Computed values

When a surface Ti atom (bonded to 5 O, and to F of the adsorbate; 0.8 Å below the adsorbate-free surface's top heavy atom) beside intact adsorbed hexafluoroacetylacetone (enol) on bare, unpassivated (101) surface of the anatase polymorph of TiO2 (coverage 0.86 per nm²) is calculated with HSE06 ΔSCF on r2SCAN+rVV10 geometries (remark: its lab check passed, but had no case like this; at best metastable, as a reacted form is lower; less sure, as electrons probably drifted into a level that the hole pulls down; less sure for a transition metal in a compound), the core-level Ti 2p3/2 binding-energy shift (relative to the substrate's own line) is -0.23 eV. When a surface Ti atom (bonded to 5 N, and to Al of the adsorbate; 0.1 Å below the adsorbate-free surface's top heavy atom) beside the adsorbed product of the step AlCl3 → AlCl2* + Cl* on pristine TiN (100) facet (coverage 0.86 per nm²) is calculated with r2SCAN ΔSCF on r2SCAN+rVV10 geometries (remark: its lab check passed, but had no case like this; the product may have lower forms), the core-level Ti 2p3/2 binding-energy shift (relative to the substrate's own line) is -0.06 eV, the initial-state part of the Ti 2p3/2 shift (relative to the substrate's own line) is -0.21 eV and the final-state (screening) part of the Ti 2p3/2 shift (relative to the substrate's own line) is 0.15 eV. We ran r2SCAN ΔSCF on r2SCAN+rVV10 geometries on a surface Ti atom (bonded to 8 Si, and to Cl and Mo of the adsorbate; 0.1 Å above the adsorbate-free surface's top heavy atom) beside reacted MoOCl4 (split into Cl2Mo (on Si and Ti), O (on Si and Ti) and 2 × Cl (on Ti)) on clean C54 TiSi2(001) surface (coverage 0.64 per nm²) (remark: its lab check passed, but had no case like this; the thin slab distorts; the surface is metastable, as it has a lower form; other products may be lower) and found that its core-level Ti 2p3/2 binding-energy shift (relative to the substrate's own line) is 0.70 eV, its initial-state part of the Ti 2p3/2 shift (relative to the substrate's own line) is 0.99 eV and its final-state (screening) part of the Ti 2p3/2 shift (relative to the substrate's own line) is -0.29 eV.